According to spin-polarised G0W0@r2SCAN (with PBE+U's spin-orbit coupling added), lepidocrocite (FeO(OH)) (space group Cmc21) has a splitting between majority- and minority-spin CBMs in r²SCAN-based G0W0 with spin-orbit interaction of 0.00 eV, an Eg (r²SCAN+G₀W₀+SOC) of 2.77 eV and a r2SCAN+G0W0+SOC separation between the conduction band edge and the lowest unoccupied d state of 0.00 eV. According to spin-polarised G0W0@r2SCAN (with PBE+U's spin-orbit coupling added), Cr2 O3 (space group R-3c) has a splitting between majority- and minority-spin CBMs in r²SCAN-based G0W0 with spin-orbit interaction of 0.00 eV, an Eg (r²SCAN+G₀W₀+SOC) of 3.44 eV and a r2SCAN+G0W0+SOC separation between the conduction band edge and the lowest unoccupied d state of 0.00 eV.